DFT results

According to HSE06+D3, a 2D form of InClBr2 (space group P1) (2 layers thick) has an ionization energy of 8.31 eV.
At the BEEF-vdW level, a sheet of Hf2Pt2S3Se5 (remark: doubtful) shows an ionization energy of 5.80 eV.
According to LDA, an Ir atom occupying a Se lattice site (site 1 of 2) in γ-GaSe (space group R3m) (1 of 14 replaced) (remark: doubtful: it includes the strain energy of another functional's geometry) has a substitution energy E_sub of 3.09 eV.
At the r²SCAN level, the RaAs2O6 (10-11) surface (space group P-31m) (10.4 Å thick film) shows an ionization energy of 6.88 eV.
At the PET-OMAD-S (machine-learned potential) level, a Ga atom occupying a Ti lattice site in TiSi2 (space group P3_212) (1 of 9 replaced) shows a substitution energy E_sub of 3.27 eV.
At the r²SCAN+SOC level, the (010) surface of Ga2Al2NP3 (space group Cm) (5.5 Å film) shows an E_vac − E_CBM of 4.61 eV.
At the OFR2 level, Sn substituting for Hf in Ca3Hf2TaN6 (space group C2/m) (1 in 6) (remark: doubtful: it includes the strain energy of another functional's geometry) shows a substitution energy E_sub of 5.46 eV.
At the r²SCAN+D3(BJ) level, a sheet of AsP5 (space group Cm) (1 layer) shows a CBM effective mass of 0.20 m0.
According to r²SCAN, a neutral Au antisite on the Sb site in Cs4Au2AsSb (space group Amm2) (32-atom cell, chemical potentials of the pure elements) has an energy of formation of 1.98 eV.
According to LDA, the Ta8Pd (100) surface (space group I4/mmm) (14.4 Å thick film) has a DOS within ~0.2 eV of EF of 0.994 states/eV per atom.
According to r²SCAN, the La4YSn3 (101) surface (space group I4/mcm) (13.9 Å thick film) has a surface energy of 0.89 J m-2.
At the HISS+SOC level, the Ba2Zn2O2SeTe (11-20) surface (space group P3m1) (6.3 Å thick film) shows a computed bandgap of 3.19 eV.